Relaxed structures from a DFT study of interstitial C near the interface of SiO2 on the polar faces of 4H-SiC (model 3)

They can include metastable forms and reference structures, such as a clean host or a free molecule. Learned potentials proposed many of the starting structures, and made any amorphous part.

A periodic cell (C92H8O62Si119, charge -2), relaxed in r2SCAN:
281
Lattice="11.0972 0 0 -0.4268 11.089 0 -0.2774 0.1456 26.3739" pbc="T T T"
C 4.12 4.499 0.592
C 3.269 7.488 0.572
C 0.032 0.056 0.728
C 8.027 0.792 0.657
C 5.025 1.527 0.682
C 1.954 2.189 0.732
C 10.124 3.016 0.711
C 7.13 3.767 0.664
C 1.15 5.224 0.725
C 6.309 6.711 0.743
C 5.505 9.646 0.66
C 9.293 5.97 0.773
C 0.328 8.176 0.771
C 8.506 8.987 0.804
C 2.41 10.413 0.82
Si 3.712 2.753 1.227
Si 9.767 1.268 1.267
Si 6.731 2.029 1.306
Si 0.721 3.502 1.324
Si 8.845 4.246 1.315
Si 5.846 4.985 1.301
Si 2.86 5.741 1.259
Si 8.026 7.206 1.335
Si 5.009 7.942 1.294
Si 4.184 10.887 1.274
Si -0.109 6.459 1.356
Si 2.023 8.662 1.364
Si 10.225 9.448 1.396
Si 7.17 10.187 1.362
Si 1.622 0.549 1.604
C 3.72 2.761 3.146
C 9.726 1.279 3.182
C 6.723 2.023 3.186
C 0.742 3.501 3.208
C 8.851 4.239 3.201
C 5.856 4.982 3.181
C 2.882 5.731 3.159
C -0.101 6.461 3.231
C 8.014 7.218 3.213
C 5.006 7.942 3.181
C 2.036 8.668 3.24
C 7.161 10.166 3.224
C 4.165 10.888 3.181
C 10.172 9.428 3.262
C 1.611 0.548 3.387
Si 6.295 0.298 3.847
Si 8.435 2.512 3.833
Si 5.432 3.258 3.819
Si 2.455 3.999 3.82
Si 7.572 5.478 3.837
Si 4.579 6.216 3.832
Si 6.722 8.434 3.844
Si 3.341 1.047 3.88
Si 0.309 1.796 3.898
Si 10.563 4.74 3.856
Si 1.607 6.945 3.864
Si 9.725 7.698 3.874
Si 3.739 9.168 3.859
Si 0.763 9.89 3.934
Si 8.877 10.655 3.866
C 6.295 0.293 5.731
C 8.433 2.514 5.724
C 5.439 3.257 5.71
C 2.46 3.993 5.707
C 10.57 4.742 5.742
C 7.574 5.478 5.725
C 4.583 6.216 5.716
C 1.608 6.95 5.739
C 6.725 8.43 5.724
C 3.736 9.168 5.741
C 8.868 10.652 5.747
C 3.328 1.04 5.756
C 0.318 1.791 5.768
C 9.722 7.698 5.755
C 0.756 9.908 5.79
Si 1.607 0.553 6.404
Si 9.713 1.288 6.38
Si 6.718 2.022 6.353
Si 3.736 2.769 6.371
Si 0.759 3.516 6.384
Si 8.862 4.247 6.359
Si 5.858 4.988 6.361
Si 2.878 5.717 6.379
Si -0.09 6.469 6.392
Si 8.01 7.205 6.371
Si 5.017 7.935 6.381
Si 2.03 8.667 6.411
Si 10.146 9.421 6.41
Si 7.157 10.15 6.371
Si 4.164 10.883 6.392
C 9.718 1.288 8.248
C 6.719 2.018 8.227
C 3.734 2.765 8.24
C 8.871 4.252 8.233
C 5.86 4.987 8.239
C 2.872 5.721 8.234
C 8.028 7.205 8.24
C 5.046 7.939 8.237
C 7.165 10.149 8.243
C 1.603 0.556 8.284
C 0.76 3.516 8.264
C -0.086 6.477 8.275
C 2.019 8.665 8.263
C 10.145 9.428 8.292
C 4.158 10.876 8.264
Si 7.152 3.757 8.841
Si 10.992 0.065 8.927
Si 8.012 0.785 8.86
Si 4.998 1.519 8.875
Si 2.04 2.285 8.916
Si 10.15 3.01 8.873
Si 4.14 4.497 8.909
Si 1.201 5.248 8.909
Si 9.311 5.987 8.883
Si 6.317 6.718 8.89
Si 0.343 8.207 8.941
Si 8.447 8.921 8.916
Si 5.453 9.648 8.901
Si 2.448 10.378 8.937
Si 3.372 7.46 9.001
C 8.026 0.794 10.729
C 7.175 3.754 10.698
C 6.437 6.713 10.746
C 3.729 6.769 10.716
C 3.299 8.211 10.717
C 10.97 0.087 10.841
C 5.017 1.467 10.752
C 2.026 2.33 10.828
C 10.15 3 10.752
C 4.2 4.306 10.785
C 1.176 5.233 10.815
C 9.369 5.984 10.765
C 8.468 8.921 10.827
C 5.544 9.676 10.759
C 2.39 10.569 10.818
C 0.303 8.243 10.87
Si 6.723 2.019 11.272
Si 8.886 4.258 11.302
Si 5.872 5.004 11.286
Si 5.027 7.911 11.348
Si 1.569 0.639 11.448
Si 9.665 1.312 11.421
Si 0.726 3.534 11.413
Si 8.076 7.161 11.424
Si 7.187 10.163 11.375
Si 4.176 10.822 11.367
Si 3.786 2.68 11.463
Si 2.909 5.466 11.508
Si -0.049 6.497 11.458
Si 1.943 8.9 11.534
Si 10.131 9.456 11.508
C 6.711 1.999 13.087
C 8.904 4.263 13.131
C 5.854 4.988 13.111
C 5.015 7.883 13.248
C 1.582 0.607 13.348
C 0.7 3.522 13.307
C 7.142 10.121 13.258
C 4.18 10.871 13.265
C 9.603 1.312 13.356
C -0.065 6.497 13.383
C 8.035 7.121 13.364
C 3.789 2.756 13.464
C 2.85 5.637 13.466
C 2.035 8.751 13.468
C 10.137 9.476 13.486
Si 6.31 0.33 13.749
Si 4.624 6.146 13.817
Si 6.724 8.355 13.814
Si 3.354 1.007 13.918
Si 0.221 1.806 13.859
Si 8.274 2.663 13.851
Si 5.64 3.304 13.875
Si 10.512 4.772 13.877
Si 7.528 5.279 13.866
Si 3.841 9.151 13.929
Si 1.643 6.994 14.016
Si 9.713 7.695 14.014
Si 8.764 10.672 13.996
Si 2.386 3.899 14.06
Si 0.775 10.007 14.093
C 7.157 3.736 15.101
O 6.419 0.551 15.378
O 0.058 1.874 15.479
O 10.226 4.84 15.524
O 4.845 5.946 15.455
H 9.718 7.66 15.501
O 6.698 8.271 15.453
O 3.41 0.823 15.551
O 4.199 9.13 15.591
O 8.445 10.694 15.643
O 2.045 3.614 15.706
O 1.762 7.176 15.674
O 0.959 10.26 15.754
H 7.163 3.73 16.186
Si 7.08 11.099 16.433
Si 0.998 2.639 16.535
Si 5.53 8.745 16.465
Si 2.378 0.166 16.598
Si 4.709 6.049 17.04
Si 10.521 4.885 17.101
Si 1.867 6.748 17.219
O 6.274 9.95 17.275
O 1.688 1.441 17.363
O 7.869 1.201 17.459
O -0.005 3.432 17.538
O 0.591 5.872 17.543
O 3.182 5.872 17.502
O 5.216 7.529 17.497
O 5.507 4.86 17.785
O 2.72 10.534 17.818
O 9.322 5.492 18.026
O 1.833 7.855 18.413
Si 7.582 1.662 18.95
O 7.03 3.179 19.03
Si 5.716 4.109 19.19
Si 9.636 6.268 19.436
O 10.51 7.652 19.435
Si 2.582 10.531 19.422
O 4.461 3.178 19.63
O 6.512 0.681 19.694
Si 0.92 8.216 19.707
O 8.981 1.593 19.773
O 1.16 9.828 19.846
O 3.834 9.617 19.927
O 8.188 6.67 20.02
O 3.068 0.934 20.075
O 5.97 5.229 20.331
O 10.433 5.175 20.355
O 5.9 7.886 20.509
Si 3.846 2.182 20.76
Si 6.774 6.554 20.779
Si 4.783 8.935 21.039
O 1.369 7.62 21.162
Si 6.272 0.605 21.305
Si 9.047 1.685 21.377
O 5.025 1.555 21.683
O 2.913 3.045 21.753
O 9.415 3.184 21.813
Si 10.356 4.492 21.813
O 5.575 10.164 21.762
O 10.122 0.656 21.992
O 7.601 1.236 21.983
O 3.829 8.111 22.041
O 2.791 5.691 22.087
Si 2.474 7.271 22.292
O 0.689 4.137 22.45
O 7.098 6.379 22.362
Si 2.293 4.249 22.627
O 9.637 5.558 22.769
O 8.734 9.639 23.242
Si 8.248 5.995 23.422
Si 9.495 11.06 23.438
O 2.016 7.599 23.848
O -0.131 11.024 24.1
O 2.707 4.186 24.205
O 8.661 7.282 24.287
O 9.021 0.838 24.448
Si 8.05 8.744 24.41
O 7.766 4.907 24.484
O 6.444 8.62 24.5
O 7.134 2.431 24.649
O 5.279 4.139 24.593
O 5.959 11.103 24.65
O 4.072 6.407 24.738
O 3.959 9.113 24.668
Si 3.167 7.734 25.048
Si 3.917 4.826 25.108
Si 7.587 0.995 25.186
Si 6.754 3.877 25.194
Si 5.382 9.676 25.186
Si 0.817 0.395 25.555
O 1.358 1.97 25.68
O 8.532 9.441 25.773
O 1.743 10.552 25.765
H 4.757 1.655 25.957
H 9.877 3.185 25.986
H 0.821 5.366 26
H 6.05 6.853 26.022
H 0.051 8.334 26.047
H 9.051 6.125 26.06

A periodic cell (C92H8O62Si119, net moment 2 μB), relaxed in r2SCAN:
281
Lattice="11.0972 0 0 -0.4268 11.089 0 -0.2774 0.1456 26.3739" pbc="T T T"
C 8.023 0.781 0.649
C 4.117 4.491 0.586
C 3.261 7.478 0.563
C 0.029 0.044 0.725
C 5.021 1.517 0.675
C 1.951 2.175 0.726
C 10.12 3.003 0.703
C 7.126 3.756 0.652
C 1.146 5.212 0.719
C 6.303 6.701 0.734
C 5.499 9.638 0.653
C 9.289 5.957 0.766
C 0.323 8.164 0.767
C 8.499 8.976 0.796
C 2.406 10.402 0.819
Si 3.708 2.744 1.21
Si 2.856 5.732 1.242
Si 9.763 1.254 1.251
Si 6.729 2.019 1.286
Si 0.718 3.488 1.309
Si 8.84 4.233 1.296
Si 5.843 4.973 1.283
Si -0.114 6.447 1.342
Si 8.02 7.195 1.317
Si 5.002 7.933 1.274
Si 7.164 10.176 1.345
Si 4.18 10.876 1.26
Si 2.019 8.649 1.351
Si 10.22 9.437 1.382
Si 1.617 0.536 1.597
C 3.716 2.748 3.141
C 9.721 1.265 3.177
C 6.718 2.01 3.177
C 0.739 3.485 3.203
C 8.846 4.224 3.191
C 5.852 4.969 3.172
C 2.877 5.718 3.154
C -0.106 6.447 3.226
C 8.008 7.205 3.203
C 5.002 7.93 3.173
C 2.031 8.654 3.237
C 7.156 10.153 3.217
C 4.161 10.877 3.176
C 10.168 9.415 3.26
C 1.607 0.532 3.387
Si 6.293 0.287 3.829
Si 8.431 2.496 3.815
Si 5.429 3.244 3.799
Si 2.451 3.986 3.802
Si 10.557 4.721 3.834
Si 7.569 5.464 3.815
Si 4.577 6.204 3.807
Si 1.603 6.931 3.846
Si 6.717 8.421 3.823
Si 3.735 9.157 3.837
Si 8.869 10.642 3.849
Si 3.337 1.035 3.864
Si 0.303 1.78 3.884
Si 9.717 7.684 3.854
Si 0.759 9.874 3.922
C 6.294 0.28 5.725
C 8.429 2.496 5.716
C 5.436 3.242 5.703
C 2.456 3.98 5.707
C 10.565 4.719 5.728
C 7.572 5.462 5.713
C 4.583 6.203 5.705
C 1.606 6.935 5.739
C 9.712 7.681 5.745
C 6.718 8.416 5.718
C 3.735 9.159 5.734
C 8.859 10.636 5.742
C 3.323 1.028 5.753
C 0.313 1.77 5.766
C 0.754 9.886 5.795
Si 6.716 2.007 6.338
Si 8.856 4.226 6.336
Si 5.861 4.972 6.332
Si 2.882 5.7 6.345
Si 5.014 7.924 6.346
Si 1.605 0.537 6.388
Si 9.706 1.269 6.368
Si 3.736 2.756 6.353
Si 0.752 3.495 6.364
Si -0.103 6.444 6.356
Si 8.001 7.188 6.35
Si 2.036 8.655 6.387
Si 10.133 9.404 6.385
Si 7.149 10.135 6.357
Si 4.166 10.878 6.369
C 9.711 1.263 8.247
C 6.714 2.002 8.224
C 3.73 2.749 8.238
C 8.863 4.228 8.219
C 5.859 4.973 8.222
C 2.881 5.695 8.23
C -0.101 6.448 8.239
C 8.006 7.19 8.239
C 5.016 7.922 8.231
C 1.601 0.536 8.284
C 0.758 3.493 8.255
C 2.032 8.655 8.279
C 10.133 9.41 8.271
C 7.15 10.126 8.251
C 4.159 10.873 8.255
Si 7.147 3.737 8.825
Si 8.003 0.768 8.859
Si 4.999 1.516 8.871
Si 2.036 2.263 8.913
Si 10.141 2.987 8.859
Si 4.152 4.465 8.87
Si 1.177 5.221 8.882
Si 9.289 5.959 8.855
Si 6.3 6.702 8.865
Si 3.322 7.405 8.871
Si 0.303 8.171 8.887
Si 8.44 8.904 8.912
Si 5.439 9.641 8.883
Si 2.455 10.39 8.907
Si 10.559 11.129 8.92
C 7.999 0.76 10.736
C 10.142 2.982 10.739
C 7.148 3.742 10.691
C 9.3 5.961 10.737
C 4.988 1.509 10.761
C 2.039 2.265 10.829
C 4.147 4.459 10.764
C 1.173 5.226 10.781
C 6.304 6.714 10.755
C 3.327 7.383 10.755
C 0.295 8.176 10.778
C 8.46 8.898 10.835
C 5.441 9.638 10.779
C 2.451 10.385 10.816
C 10.554 11.14 10.838
Si 6.714 2.009 11.287
Si 8.867 4.23 11.294
Si 5.865 4.979 11.308
Si 2.031 8.618 11.305
Si 9.667 1.286 11.423
Si 0.734 3.506 11.397
Si 2.879 5.671 11.436
Si -0.108 6.454 11.416
Si 8.021 7.149 11.423
Si 5.003 7.923 11.421
Si 7.157 10.128 11.395
Si 4.173 10.867 11.424
Si 1.593 0.537 11.466
Si 3.757 2.755 11.469
Si 10.169 9.426 11.515
C 6.72 2.015 13.101
C 8.88 4.245 13.116
C 5.842 5.003 13.129
C 1.991 8.344 13.08
C 0.697 3.548 13.275
C -0.122 6.444 13.332
C 8.035 7.11 13.341
C 4.998 7.924 13.337
C 7.155 10.116 13.277
C 4.238 10.926 13.314
C 1.575 0.65 13.355
C 9.615 1.316 13.352
C 2.886 5.604 13.393
C 3.792 2.765 13.463
C 10.185 9.472 13.509
Si 6.363 0.363 13.801
Si 0.224 1.858 13.85
Si 3.352 1.022 13.95
Si 8.278 2.663 13.863
Si 5.641 3.312 13.898
Si 10.473 4.753 13.866
Si 7.53 5.273 13.873
Si 4.616 6.156 13.879
Si 6.767 8.349 13.863
Si 2.392 3.901 14.024
Si 1.597 6.803 13.956
Si 9.726 7.683 14.011
Si 8.796 10.674 13.992
C 2.2 9.221 14.155
Si 4.007 9.299 14.218
Si 0.693 10.204 14.333
C 7.164 3.744 15.113
O 6.513 0.541 15.428
O 0.093 1.982 15.466
O 10.186 4.882 15.499
O 4.83 5.974 15.492
H 9.727 7.619 15.491
O 6.872 8.217 15.489
O 3.361 0.818 15.573
O 1.744 7.099 15.583
O 8.546 10.736 15.632
O 2.038 3.747 15.669
O 4.51 9.247 15.788
O 0.683 10.577 15.957
H 7.168 3.744 16.198
Si 0.995 2.783 16.535
Si 7.219 11.143 16.479
Si 5.815 8.72 16.605
Si 2.306 0.329 16.703
Si 10.477 4.964 17.086
Si 4.746 6.074 17.093
Si 1.846 6.81 17.18
O 1.762 1.683 17.418
O 6.579 9.928 17.364
O 7.954 1.28 17.465
O -0.064 3.509 17.517
O 0.596 5.901 17.502
O 3.208 6.041 17.532
O 5.433 7.477 17.563
O 5.453 4.806 17.776
O 2.646 10.63 17.865
O 9.291 5.593 17.993
O 1.74 7.967 18.313
Si 7.627 1.71 18.967
O 7.046 3.216 19.039
Si 5.705 4.104 19.206
Si 9.602 6.308 19.442
O 10.487 7.681 19.443
Si 2.562 10.556 19.474
O 4.461 3.166 19.643
O 6.552 0.714 19.683
Si 0.899 8.242 19.689
O 9.021 1.641 19.787
O 3.835 9.632 19.898
O 1.151 9.842 19.898
O 8.157 6.7 20.024
O 3.056 0.943 20.145
O 10.388 5.177 20.319
O 5.94 5.254 20.314
O 5.876 7.901 20.511
Si 3.854 2.193 20.797
Si 6.747 6.571 20.786
Si 4.776 8.965 21.033
O 1.4 7.576 21.096
Si 6.299 0.629 21.297
Si 9.078 1.702 21.394
O 5.059 1.579 21.691
O 5.582 10.189 21.742
O 2.927 3.059 21.786
O 9.447 3.193 21.849
Si 10.355 4.521 21.796
O 10.141 0.652 21.995
O 7.628 1.246 21.984
O 3.81 8.166 22.041
O 2.849 5.706 22.087
Si 2.483 7.278 22.266
O 0.704 4.209 22.415
O 7.071 6.381 22.366
Si 2.304 4.281 22.625
O 9.625 5.593 22.738
O 8.726 9.63 23.236
Si 8.236 5.997 23.411
Si 9.497 11.045 23.43
O 2.011 7.593 23.825
O -0.132 10.995 24.101
O 2.687 4.21 24.213
O 8.643 7.272 24.299
O 9.027 0.825 24.449
Si 8.041 8.738 24.402
O 7.772 4.894 24.468
O 6.434 8.615 24.496
O 7.131 2.421 24.642
O 5.272 4.135 24.586
O 5.953 11.099 24.645
O 4.079 6.412 24.742
O 3.944 9.117 24.667
Si 3.156 7.732 25.025
Si 3.915 4.83 25.096
Si 7.587 0.985 25.17
Si 6.752 3.871 25.173
Si 5.372 9.673 25.171
Si 0.817 0.379 25.544
O 1.358 1.954 25.679
O 8.526 9.436 25.769
O 1.74 10.535 25.768
H 4.751 1.644 25.949
H 9.875 3.171 25.978
H 0.816 5.351 25.994
H 6.044 6.844 26.013
H 0.045 8.322 26.042
H 9.047 6.116 26.051

A periodic cell (C92H8O62Si119, charge +2), relaxed in HSE06:
281
Lattice="11.0972 0 0 -0.4268 11.089 0 -0.2774 0.1456 26.3739" pbc="T T T"
C 4.132 4.498 0.601
C 3.289 7.488 0.587
C 0.052 0.06 0.746
C 8.047 0.796 0.665
C 5.042 1.532 0.696
C 1.97 2.188 0.744
C 10.142 3.018 0.727
C 7.146 3.767 0.674
C 1.167 5.224 0.741
C 5.521 9.652 0.673
C 9.311 5.969 0.784
C 6.325 6.713 0.754
C 0.346 8.177 0.785
C 8.525 8.985 0.805
C 2.425 10.418 0.828
Si 3.726 2.756 1.224
Si 9.785 1.269 1.263
Si 6.751 2.032 1.298
Si 0.739 3.502 1.328
Si 8.859 4.246 1.309
Si 5.86 4.984 1.287
Si 2.879 5.744 1.25
Si 8.045 7.207 1.326
Si 5.026 7.946 1.284
Si 7.19 10.192 1.348
Si 4.201 10.891 1.266
Si -0.092 6.459 1.354
Si 2.042 8.663 1.357
Si 10.242 9.452 1.391
Si 1.638 0.55 1.613
C 9.743 1.283 3.197
C 6.74 2.026 3.195
C 3.736 2.765 3.16
C 0.758 3.503 3.228
C 8.868 4.241 3.213
C 5.873 4.982 3.184
C 2.897 5.733 3.17
C -0.084 6.462 3.245
C 8.037 7.216 3.216
C 5.028 7.947 3.187
C 7.183 10.174 3.224
C 4.182 10.896 3.188
C 2.052 8.671 3.252
C 10.19 9.431 3.276
C 1.628 0.551 3.409
Si 6.315 0.303 3.827
Si 8.452 2.513 3.823
Si 5.449 3.259 3.802
Si 2.471 4.002 3.805
Si 10.577 4.74 3.846
Si 7.589 5.478 3.817
Si 4.6 6.216 3.798
Si 1.623 6.947 3.844
Si 6.753 8.441 3.804
Si 3.758 9.178 3.827
Si 3.358 1.054 3.87
Si 0.323 1.799 3.894
Si 9.743 7.7 3.858
Si 0.779 9.894 3.921
Si 8.895 10.66 3.852
C 6.313 0.298 5.733
C 8.447 2.516 5.732
C 5.452 3.259 5.714
C 2.473 3.996 5.721
C 7.589 5.479 5.727
C 4.605 6.22 5.702
C 1.626 6.954 5.75
C 6.77 8.442 5.692
C 3.758 9.181 5.73
C 3.341 1.05 5.769
C 0.334 1.794 5.785
C 10.584 4.744 5.753
C 9.743 7.698 5.761
C 0.77 9.912 5.805
C 8.889 10.656 5.754
Si 6.734 2.026 6.333
Si 8.873 4.246 6.342
Si 5.877 4.984 6.326
Si 2.902 5.711 6.313
Si 8.032 7.204 6.335
Si 5.074 7.954 6.261
Si 2.049 8.684 6.346
Si 7.179 10.158 6.337
Si 1.623 0.561 6.391
Si 9.726 1.291 6.368
Si 3.754 2.776 6.356
Si 0.767 3.518 6.372
Si -0.08 6.467 6.372
Si 10.156 9.42 6.392
Si 4.183 10.9 6.36
C 5.102 7.96 8.13
C 6.722 2.021 8.228
C 8.876 4.251 8.236
C 5.864 4.986 8.234
C 2.898 5.72 8.237
C 8.038 7.207 8.234
C 7.18 10.149 8.238
C 1.613 0.553 8.303
C 9.726 1.285 8.254
C 3.736 2.777 8.256
C 0.773 3.519 8.278
C -0.074 6.477 8.286
C 2.049 8.684 8.27
C 10.163 9.422 8.297
C 4.165 10.893 8.262
Si 3.4 7.464 8.564
Si 8.016 0.791 8.843
Si 7.159 3.753 8.825
Si 6.338 6.711 8.813
Si 5.471 9.675 8.828
Si 10.991 0.062 8.922
Si 5.006 1.54 8.863
Si 2.042 2.282 8.917
Si 10.149 3.007 8.865
Si 4.155 4.488 8.885
Si 1.189 5.24 8.905
Si 9.309 5.977 8.868
Si 0.338 8.197 8.931
Si 8.455 8.919 8.899
Si 2.461 10.404 8.911
C 3.637 7.528 10.405
C 7.989 0.778 10.722
C 7.138 3.755 10.694
C 6.334 6.699 10.714
C 5.442 9.676 10.738
C 10.963 0.067 10.843
C 4.974 1.524 10.755
C 2.028 2.284 10.84
C 10.121 2.987 10.752
C 4.109 4.49 10.81
C 1.132 5.216 10.83
C 9.31 5.977 10.762
C 8.432 8.905 10.824
C 2.43 10.387 10.835
C 0.282 8.211 10.877
Si 6.704 2.021 11.278
Si 8.857 4.243 11.312
Si 5.857 4.976 11.314
C 2.827 7.29 11.331
Si 9.643 1.294 11.43
Si 0.692 3.475 11.433
Si 8.04 7.155 11.437
Si 5.239 7.984 11.418
Si 7.161 10.163 11.38
Si 4.151 10.892 11.405
Si 1.571 0.572 11.459
Si 3.745 2.746 11.494
Si -0.122 6.469 11.49
Si 10.093 9.46 11.527
Si 2.75 5.429 11.69
Si 1.809 8.862 11.693
C 6.69 1.997 13.084
C 8.885 4.256 13.133
C 5.831 4.984 13.122
C 4.979 7.875 13.243
C 7.107 10.11 13.25
C 1.568 0.586 13.343
C 9.576 1.302 13.349
C 0.681 3.511 13.317
C 4.164 10.881 13.283
C -0.09 6.49 13.398
C 7.998 7.105 13.357
C 3.769 2.767 13.481
C 10.114 9.467 13.487
C 2.824 5.618 13.572
C 2.015 8.755 13.551
Si 6.3 0.339 13.778
Si 0.195 1.792 13.864
Si 8.254 2.656 13.857
Si 5.63 3.293 13.898
Si 10.483 4.759 13.916
Si 7.513 5.257 13.887
Si 4.622 6.117 13.898
Si 6.724 8.357 13.852
Si 3.325 1.009 13.951
Si 9.679 7.688 14.029
Si 3.828 9.178 13.992
Si 8.737 10.67 14.006
Si 2.347 3.853 14.137
Si 1.593 6.988 14.121
Si 0.731 10.028 14.157
C 7.14 3.726 15.1
O 6.427 0.562 15.384
O 0.032 1.837 15.468
O 10.194 4.853 15.536
O 4.894 5.965 15.488
H 9.655 7.658 15.507
O 6.681 8.253 15.461
O 3.361 0.806 15.563
O 4.221 9.122 15.597
O 8.421 10.679 15.626
O 1.987 3.572 15.735
O 1.695 7.195 15.736
O 0.915 10.272 15.78
H 7.144 3.718 16.185
Si 5.543 8.742 16.512
Si 7.086 11.117 16.464
Si 0.919 2.608 16.574
Si 2.344 0.164 16.652
Si 10.477 4.88 17.138
Si 4.728 6.045 17.096
Si 1.846 6.725 17.291
O 6.283 9.956 17.271
O 1.634 1.429 17.384
O 7.893 1.214 17.457
O -0.123 3.387 17.52
O 0.626 5.768 17.548
O 3.188 5.872 17.463
O 5.218 7.534 17.52
O 5.52 4.853 17.801
O 2.696 10.523 17.835
O 9.307 5.551 18.021
O 1.813 7.817 18.466
Si 7.607 1.665 18.968
O 7.049 3.177 19.006
Si 5.736 4.093 19.218
O 10.498 7.663 19.438
Si 9.605 6.296 19.466
Si 2.578 10.531 19.459
O 4.477 3.166 19.623
O 6.536 0.677 19.681
O 9.009 1.585 19.766
Si 0.896 8.22 19.761
O 3.834 9.619 19.923
O 1.156 9.827 19.856
O 8.157 6.708 20.012
O 3.066 0.943 20.069
O 5.99 5.215 20.342
O 10.391 5.183 20.353
O 5.854 7.86 20.522
Si 3.856 2.183 20.767
Si 6.762 6.558 20.8
Si 4.771 8.938 21.053
O 1.335 7.628 21.206
Si 6.29 0.598 21.296
Si 9.072 1.671 21.375
O 5.04 1.543 21.666
O 5.588 10.16 21.749
O 2.939 3.062 21.752
O 9.442 3.166 21.803
Si 10.359 4.485 21.812
O 10.14 0.641 21.995
O 7.62 1.229 21.966
O 2.799 5.712 22.096
O 3.794 8.152 22.057
Si 2.464 7.282 22.316
O 0.706 4.151 22.419
O 7.11 6.385 22.372
Si 2.303 4.263 22.617
O 9.636 5.53 22.784
O 8.78 9.628 23.265
Si 8.257 5.994 23.429
Si 9.523 11.055 23.441
O 2.028 7.593 23.881
O -0.106 11.043 24.114
O 2.71 4.197 24.201
O 8.682 7.273 24.301
Si 8.089 8.739 24.421
O 9.043 0.818 24.463
O 7.755 4.931 24.508
O 6.483 8.635 24.533
O 5.279 4.108 24.617
O 7.172 2.438 24.662
O 3.985 9.106 24.694
O 5.967 11.116 24.675
O 4.098 6.402 24.766
Si 3.192 7.729 25.049
Si 3.923 4.819 25.098
Si 7.609 0.997 25.18
Si 6.764 3.877 25.19
Si 5.406 9.681 25.188
Si 0.84 0.406 25.559
O 1.379 1.976 25.721
O 8.575 9.418 25.8
O 1.759 10.564 25.798
H 4.774 1.662 25.971
H 9.899 3.188 26.004
H 0.835 5.36 26.017
H 6.065 6.86 26.033
H 9.068 6.129 26.068
H 0.067 8.332 26.062
